First-principles data

Q: What does GGA-PBEsol give for a neutral vacancy on the Ac sublattice (V_Ac) in monoclinic YAcNa2Se4 (P2/m) (32 atoms/cell) (remark: doubtful: the moment doesn't fit the electron count, so bands are partly filled on this k-mesh)?
A: The computed widest DOS gap near the Fermi level EF is 1.845 eV and the computed highest occupied to lowest unoccupied eigenvalue gap is 0.000 eV.

Task: estimate the TPSSh result for Te-site I (I_Te) (site 1 of 5) in trigonal Cd4Mg2SeTe5 (P3m1) (1 out of 15).
Answer: computed widest DOS gap near the Fermi level EF 0.923 eV and computed highest occupied to lowest unoccupied eigenvalue gap 0.000 eV

Task: estimate the GGA-PBEsol result for a neutral vacancy on the Rh sublattice (V_Rh) in cubic RhSrKH6 (F-43m) (36 atoms/cell).
Answer: computed widest DOS gap near the Fermi level EF 1.895 eV and computed highest occupied to lowest unoccupied eigenvalue gap 0.000 eV

Q: What does HSE give for a neutral Ba vacancy in BaCa3Se4 (P4/mmm) (32-atom cell)?
A: The computed widest DOS gap near the Fermi level EF is 3.088 eV and the computed highest occupied to lowest unoccupied eigenvalue gap is 0.000 eV.

Task: estimate the evGW@r2SCAN result for a neutral S antisite on the Se site (S_Se) in orthorhombic Mo3WS6Se2 (Imm2) (24 atoms/cell).
Answer: computed widest DOS gap near the Fermi level EF 1.297 eV and computed highest occupied to lowest unoccupied eigenvalue gap 1.297 eV

Experiment gives ZnSiP2 (chalcopyrite, I-42d) a band gap of 2.13 eV (300 K, pseudodirect, undoped).
Task: estimate the HISS result for Si-site Ti (Ti_Si) in chalcopyrite-type ZnSiP2 (1 out of 10).
Answer: computed widest DOS gap near the Fermi level EF 2.227 eV and computed highest occupied to lowest unoccupied eigenvalue gap 2.227 eV

Q: What does r2SCAN+D3(BJ) give for Ge substituting for N (next to 1 Al and 3 Ga) in Ga5AlN4P2 (P3) (1 in 12) (remark: doubtful: the k-points may have missed a band edge, or a crossing of bands)?
A: The computed widest DOS gap near the Fermi level EF is 0.218 eV and the computed highest occupied to lowest unoccupied eigenvalue gap is 0.218 eV.

Task: estimate the r2SCAN+rVV10 result for Co-site Ni (Ni_Co) in olivine-type CoPO4 (12.5% Ni-doped) (remark: not the ground state).
Answer: computed widest DOS gap near the Fermi level EF 0.591 eV and computed highest occupied to lowest unoccupied eigenvalue gap 0.591 eV